[r²SCAN] amorphous form of InGaZnO4, In atom (bonded to 6 O at 2.08 to 2.54 Å), quenched structure 2, no defects (remark: such values missed their lab check, which had only other elements; a learned potential made the glass; the sign means little, as η is near 1): quadrupole coupling C_Q of ¹¹⁵In = 117 MHz, field-gradient asymmetry η = 0.94